Computed values

Task: estimate the r²SCAN molecular dynamics result for a primary knock-on arsenic atom in ordered In0.5Ga0.5As (CuAu-type ordered zincblende, Ga_2In_2 first-neighbour shell, 144 atoms, T = 0 K, direction [1 -0.47 -0.69] at 56° to the closest bond, passing 1.2 Å from the In atom 4.8 Å ahead, one MD run with a 13.1 eV recoil).
Answer: minimum Ga–In distance reached in the cell 2.55 Å and d_min(In–In) reached in the cell 3.26 Å